Simulation summary

According to rev-vdW-DF2, an ordered monolayer of the phosphonic acid C8H19O3P (R-PO(OH)2 → RPO3* + H2, R = octyl) on unmodified copper (100) (3.94 molecules/nm², 1 per cell) (remark: this kind of calculation missed its lab check) has a height of the monolayer's topmost atom above that of the uncoated surface, excluding hydrogen atoms of 10.2 Å.